| formula | space group | functional | remark | result |
|---|---|---|---|---|
| TaVNbN3 | P3, no. 143 | PET-OMat-S (machine-learned potential) | - | Hill-averaged shear modulus GH 154.7 GPa; E_VRH 393.2 GPa; highest zone-center phonon frequency of the computed cell 684.7 1/cm; E_mix (ref. Ta2NbN3 and V2NbN3, both P-62m) 9.445 meV per atom; isotropic Poisson ratio (VRH) 0.271; isotropic aggregate VP 7.297 km/s |
| Cd3Hg3S3TeSe2 | P31m, no. 157 | PET-OMAD-S (machine-learned potential) | - | Hill-averaged shear modulus GH 13.73 GPa; E_VRH 37.86 GPa; highest zone-center phonon frequency of the computed cell 258.8 1/cm; E_mix (ref. CdHgSTe and CdHgSSe, both P3m1) -0.275 meV per atom; isotropic Poisson ratio (VRH) 0.379; isotropic aggregate VP 3.263 km/s |
| SnCSi22 | P1 | MACE-MPA-0 (machine-learned potential) | - | Hill-averaged shear modulus GH 44.16 GPa; E_VRH 110.8 GPa; highest zone-center phonon frequency of the computed cell 471.2 1/cm; E_mix (ref. SnSi11 and CSi11, both C2) 3.508 meV per atom; isotropic Poisson ratio (VRH) 0.255; Vickers hardness HV from an empirical formula 6.669 GPa |
| Co2Ni2Cu3Pd | Pmm2 | EAM (force field) | - | Hill-averaged shear modulus GH 52.56 GPa; E_VRH 140.0 GPa; highest zone-center phonon frequency of the computed cell 288.3 1/cm; E_mix (ref. CoNiCu2 and CoNiPd2, both Pmm2) 6.030 meV per atom; isotropic Poisson ratio (VRH) 0.332; isotropic aggregate VP 4.750 km/s |
| YScInN3 | I4mm | PET-MAD-S 1.6 (machine-learned potential) | - | Hill-averaged shear modulus GH 111.6 GPa; E_VRH 276.5 GPa; single-crystal elastic constant C11 344.0 GPa; single-crystal elastic constant C12 72.16 GPa; single-crystal elastic constant C13 120.3 GPa; single-crystal elastic constant C33 272.2 GPa |
| InGa5Se4S2 | Cm, no. 8 | PET-OMat-S+D3(BJ) (machine-learned potential) | - | Hill-averaged shear modulus GH 17.98 GPa; E_VRH 45.14 GPa; isotropic Poisson ratio (VRH) 0.255 |
| YInO3 | R32 | GGA-PBEsol | - | Hill-averaged shear modulus GH 59.69 GPa; E_VRH 158.9 GPa; single-crystal elastic constant C11 261.0 GPa; single-crystal elastic constant C12 137.4 GPa; single-crystal elastic constant C13 111.0 GPa; single-crystal elastic constant C33 194.2 GPa |
| InGaAl2O6 | Cm, no. 8 | MACE-MPA-0 (machine-learned potential) | - | Hill-averaged shear modulus GH 65.27 GPa; E_VRH 171.3 GPa; isotropic Poisson ratio (VRH) 0.312; isotropic aggregate VP 6.926 km/s; speed of sound (shear waves, polycrystal) 3.621 km/s; ΘD (elastic) 539.7 K |
| In3GaSb4 | Amm2, no. 38 | MACE-MPA-0 (machine-learned potential) | - | Hill-averaged shear modulus GH 18.94 GPa; E_VRH 49.52 GPa; isotropic Poisson ratio (VRH) 0.307; Vickers hardness HV from an empirical formula 2.860 GPa; isotropic aggregate VP 3.542 km/s; speed of sound (shear waves, polycrystal) 1.869 km/s |
| LiScNCl | R3m | PET-MAD-S 1.6 (machine-learned potential) | - | Hill-averaged shear modulus GH 45.06 GPa; E_VRH 112.6 GPa; isotropic Poisson ratio (VRH) 0.249; isotropic aggregate VP 6.711 km/s; speed of sound (shear waves, polycrystal) 3.880 km/s; ΘD (elastic) 531.4 K |
| GeBiSbTe4 | R3m | DFT-LDA | - | Hill-averaged shear modulus GH 28.79 GPa; E_VRH 70.48 GPa; single-crystal elastic constant C11 90.79 GPa; single-crystal elastic constant C12 19.92 GPa; single-crystal elastic constant C13 28.38 GPa |
| Ga3Al3N4P2 | Cm, no. 8 | GGA-PBEsol | doubtful | Hill-averaged shear modulus GH 75.59 GPa; E_VRH 191.7 GPa; isotropic Poisson ratio (VRH) 0.268; Vickers hardness HV from an empirical formula 11.41 GPa |
| Cd2ZnCuGe2O8 | Pm, no. 6 | MACE-MPA-0 (machine-learned potential) | - | Hill-averaged shear modulus GH 36.77 GPa; E_VRH 94.41 GPa; highest zone-center phonon frequency of the computed cell 604.9 1/cm; isotropic Poisson ratio (VRH) 0.284; isotropic aggregate VP 4.349 km/s; speed of sound (shear waves, polycrystal) 2.389 km/s |
| Sb3AsP4 | P1, no. 1 | PET-MAD-S 1.6+D3(BJ) (machine-learned potential) | doubtful: it relaxed to a cell whose proportions differ from the given one's by over 8% | Hill-averaged shear modulus GH 16.07 GPa; E_VRH 40.33 GPa; highest zone-center phonon frequency of the computed cell 327.3 1/cm; E_mix (ref. AsP and SbP, both Cmc21) 5.860 meV per atom; isotropic Poisson ratio (VRH) 0.255 |
| TiNbRu2 | P4/mmm, no. 123 | PET-OMat-S (machine-learned potential) | - | Hill-averaged shear modulus GH 81.20 GPa; E_VRH 216.6 GPa; single-crystal elastic constant C11 342.3 GPa; single-crystal elastic constant C12 135.2 GPa; single-crystal elastic constant C13 173.7 GPa; single-crystal elastic constant C33 302.6 GPa |
| ZnCd3O4 | Pm-3m | optB88-vdW | - | Hill-averaged shear modulus GH 60.22 GPa; E_VRH 159.9 GPa; isotropic Poisson ratio (VRH) 0.328; isotropic aggregate VP 5.528 km/s; speed of sound (shear waves, polycrystal) 2.796 km/s; ΘD (elastic) 401.3 K |